Computed values

Compound  Case  Functional  Remark  Shortest Sn-Sn distance within the cluster [Å]  Shortest distance to a surface O atom [Å]  Net Bader charge on the cluster [e]  Net Hirshfeld spin moment on the cluster [μB]  Adhesion energy against the free cluster frozen in this shape (positive if bound) [eV]
Sn_3 on O-terminated TiN(111), O filling every site of the next N layer  lowest flat-lying form  r2SCAN+rVV10  an idealized termination  2.99  2.15  2.24  0.7  3.66